With r2SCAN, we obtain for an O atom (bonded to 2 In and 2 Zn; to 3 In and 1 Zn without the defect; 3.66 Å from the defect) at an O vacancy (charge 0; the missing O was bonded to 4 In; nearest metals In at 1.9 Å, In at 2.0 Å, In at 2.6 Å, In at 2.6 Å and In at 3.6 Å) in amorphous 3:1:1 indium-gallium-zinc oxide (remark: not checked against measurements; a learned potential made the glass; with the core hole its sign may differ) an initial-state O 1s binding energy relative to the average for oxygen in the defect-free film of 0.09 eV and an initial-state O 1s core-level shift (CLS) from the same atom's binding energy in the pristine structure of -0.28 eV.